formula, symmetry, case, theory, remark, ΔE_B(Bi 4f) relative to Bi_Si (q = +1) [eV]
diamond cubic Si, Fd-3m, "Bi on Si's site next to Bi on Si's site, charge 0, atom: Bi with 6 Si at 2.59 to 3.16 Å and 1 Bi at 3.19 Å, part of the defect", PBEsol ΔSCF on r2SCAN geometries, "such values missed their lab check, which had only other elements; one k-point can split like atoms by about 0.3 eV; the frozen core may make Bi's shifts too large", -0.79